First-principles data

Task: estimate the PBE result for a (110)-oriented YLuN<sub>2</sub> surface (P4/mmm, #123) (9.5 Å thick film).
Answer: work function 2.7 eV

Q: What does PBEsol give for a neutral oxygen-site vacancy (site 8 of 8) in NbWTi2O8 (Cm) (36 atoms per supercell)?
A: The density of states within about 0.4 eV of the Fermi level is 0.257 states/eV per atom.

Q: What does MACE-MPA-0+D3(BJ) (machine-learned potential) give for Ga4AlP5 (I-4m2)?
A: The lowest optical phonon at the zone centre (negative if imaginary) is 72.29 cm⁻¹.

Task: estimate the PBEsol result for TiPdSi<sub>2</sub> (Pmc2<sub>1</sub>, #26).
Answer: density of states within about 0.2 eV of the Fermi level 0.428 states/eV per atom

Q: What does PBE give for MgPb<sub>2</sub>Br<sub>6</sub> (P-31m, #162)?
A: The hole mass (harmonic mean over directions) is 0.576 m_e.

Q: What does PBE give for a (11-20)-oriented InAlAsSb surface (R3m, #160) (4.4 Å thick film)?
A: The surface energy is 0.3 J/m².

Task: estimate the vdW-DF-cx result for tungsten replacing zirconium (W<sub>Zr</sub>) in ZrTe<sub>5</sub> (zirconium pentatelluride) (Cmcm, #63) (1-in-6 replacement) (remark: doubtful: the moment doesn't fit the electron count, so bands are partly filled on this k-mesh).
Answer: net spin moment of the cell 0.829 μB and largest spin moment on one atom 0.652 μB

Q: What does PW91 give for the (101) surface of SrFe<sub>2</sub>As<sub>2</sub> (Sr-122) (I4/mmm, #139) (7.4 Å thick film) (remark: doubtful: it includes the strain energy of another functional's geometry)?
A: The surface energy is 1.3 J/m².